According to r²SCAN, vacancy-mediated migration of Bi in nickel disilicide [No. 225] (occupying the Si lattice site, associated with a missing Si atom) (remark: not checked against measurements; an upper bound; activation energies built on it missed their lab check) has a migration barrier (in all three dimensions) of 1.64 eV and a top of the highest hop in which the guest moves (above the lowest guest-vacancy pair) of 0.66 eV.
According to optB86b-vdW on r²SCAN geometries, Sn diffusing interstitially in tantalum diboride [No. 191] (remark: not checked against measurements) has a migration barrier (within the (001) plane) of 2.10 eV, a solution energy at the highest saddle (against bulk Sn) of 15.22 eV, an energy of the true interstitial above the lowest form, where it takes a host atom's site of 1.30 eV and a migration barrier as a true interstitial, never resting on a host atom's site of 3.62 eV.
At the RPBE on r²SCAN geometries level, K migration by the vacancy mechanism in IrAl [Pm-3m] (on Al's site, paired with a vacancy of Al) (remark: not checked against measurements; an upper bound; activation energies built on it missed their lab check) shows a migration barrier (in all three dimensions) of 1.98 eV and a top of the highest hop in which the guest moves (above the lowest guest-vacancy pair) of 1.07 eV.
According to RPBE, diffusion of the O interstitial or interstitialcy along the Σ13 (31-40) twin boundary in WC-type TaN (remark: not checked against measurements) has a migration barrier (along [0001]) of 2.13 eV, a migration barrier (along [5-720]) of 6.20 eV, a migration barrier in the easiest direction minus the bulk's of -1.63 eV and a migration barrier in the easiest direction minus the bulk's, plus the segregation energy of -5.00 eV.
According to RPBE, diffusion of the pair of substitutional Zn and a vacancy on Al sites along the Σ5 (210)[001] symmetric tilt grain boundary in L12 Al3Sc (remark: not checked against measurements) has a migration barrier (along [001]) of 0.67 eV, a migration barrier (along [1-20]) of 0.67 eV, a migration barrier in the easiest direction minus the bulk's of -0.27 eV and a migration barrier in the easiest direction minus the bulk's, plus the segregation energy of -1.26 eV.
According to RPBE on r²SCAN geometries, Fe migration by the vacancy mechanism in TiTaN2 [I41/amd] (an ordered alloy, on N's site, paired with a vacancy of N) (remark: not checked against measurements; activation energies built on it missed their lab check) has a migration barrier (along [010]) of 2.00 eV, a upper bound on the migration barrier (in all three dimensions) of 2.03 eV and a top of the highest hop in which the guest moves (above the lowest guest-vacancy pair) of 0.93 eV.
At the GGA-PBEsol level, diffusion of the pair of substitutional W and a vacancy on Rh sites in bulk CsCl-type RhAl (remark: not checked against measurements) shows a migration barrier of 3.74 eV.
At the PBEsol on r²SCAN geometries level, vacancy-mediated migration of Ir in Al₃Ru₂ [No. 139] (occupying the Al lattice site, associated with a missing Al atom) (remark: not checked against measurements; an upper bound; activation energies built on it missed their lab check) shows a migration barrier (within the (001) plane) of 1.41 eV, a upper bound on the migration barrier (in all three dimensions) of 3.01 eV and a top of the highest hop in which the guest moves (above the lowest guest-vacancy pair) of 0.76 eV.
According to optB86b-vdW on r²SCAN geometries, Sb migration by the vacancy mechanism in CuAl2 [I4/mcm] (on Al's site, paired with a vacancy of Al) (remark: not checked against measurements; an upper bound; activation energies built on it missed their lab check) has a migration barrier (along [001]) of 0.67 eV, a upper bound on the migration barrier (within the (110) plane) of 0.72 eV, a upper bound on the migration barrier (in all three dimensions) of 0.93 eV and a top of the highest hop in which the guest moves (above the lowest guest-vacancy pair) of 0.55 eV.
According to GGA-PBEsol, diffusion of the interstitial F along the coincidence interface of tetragonal MoSi2(110) with Ti-terminated TiN(111) (coincidence-site match of 4:9 surface cells, θ = 0.1°, TiN strain 0.9%, 0.6%) (remark: the same calculation in r2SCAN missed its lab check; an idealized interface) has a migration barrier (along [-111]) of 1.49 eV, a migration barrier (in the plane, perpendicular to [-111]) of 1.49 eV, a migration barrier in the easiest direction minus the bulk's of 1.25 eV and a migration barrier in the easiest direction minus the bulk's, plus the segregation energy of -2.81 eV.
At the r²SCAN level, Sn migration by the vacancy mechanism in VN [P-6m2] (on N's site, paired with a vacancy of N) (remark: not checked against measurements; a structure wasn't relaxed in its final electronic state; an upper bound; activation energies built on it missed their lab check) shows a migration barrier (within the (001) plane) of 3.81 eV, a upper bound on the migration barrier (in all three dimensions) of 4.12 eV and a top of the highest hop in which the guest moves (above the lowest guest-vacancy pair) of 2.22 eV.
According to PBEsol on r²SCAN geometries, vacancy-mediated migration of Fe in titanium monosilicide [No. 62] (replacing titanium, paired with a titanium vacancy, with b < c < a) (remark: not checked against measurements; activation energies built on it missed their lab check) has a migration barrier (along [010]) of 3.22 eV, a upper bound on the migration barrier (in all three dimensions) of 3.72 eV and a top of the highest hop in which the guest moves (above the lowest guest-vacancy pair) of 2.60 eV.